First-principles data

BiMoN3 (Cmcm) by DFT-r2SCAN -> lowest optical phonon frequency at Γ (imaginary shown as negative) 19.65 cm^-1